First-principles data

Q: What does r²SCAN-L give for trigonal CdMgS₃Sn [P3m1]?
A: The enthalpy of formation is -0.88 eV atom⁻¹.

Task: estimate the BLYP result for monoclinic ordered In₀.₅Ga₀.₅AlBSb₃ [Cm] (remark: doubtful: it includes the strain energy of another functional's geometry).
Answer: enthalpy of formation 0.13 eV atom⁻¹

Q: What does LDA give for tetragonal AlNaO₂ [I-42d]?
A: The enthalpy of formation is -2.90 eV atom⁻¹.
In the lab, AlNaO2 (Pna21) shows a formation enthalpy of -273 kcal/mol (298 K).

Q: What does revTPSS give for monoclinic AuGeNaSe₂ [P2/c] (remark: doubtful: it includes the strain energy of another functional's geometry)?
A: The enthalpy of formation is -0.37 eV atom⁻¹.

Q: What does LDA give for triclinic MgPbSSe [P1]?
A: The enthalpy of formation is -0.92 eV atom⁻¹.

Task: estimate the OFR2 result for cubic Lu₄NO₃ [Pm-3m].
Answer: enthalpy of formation -2.63 eV atom⁻¹

Q: What does r²SCAN+D3(BJ) give for monoclinic Nb₂O₈ScY [P2]?
A: The enthalpy of formation is -3.41 eV atom⁻¹.

Task: estimate the r2SCAN result for orthorhombic Ge₂Mo₃Si₄ [C222].
Answer: enthalpy of formation -0.29 eV atom⁻¹

Task: estimate the MACE-MPA-0 (machine-learned potential) result for SrCa3O4 [Pm-3m].
Answer: enthalpy of formation -3.00 eV atom⁻¹

Q: What does r2SCAN give for tetragonal BiBrCa₄STe [I-4m2]?
A: The enthalpy of formation is -1.83 eV atom⁻¹.

Task: estimate the LDA result for tetragonal Ge₂Mo₅Ti [P-4m2].
Answer: enthalpy of formation -0.35 eV atom⁻¹

Q: What does PBEsol give for monoclinic ordered AgAl₀.₅Ga₀.₅SeTe [C2]?
A: The enthalpy of formation is -0.36 eV atom⁻¹.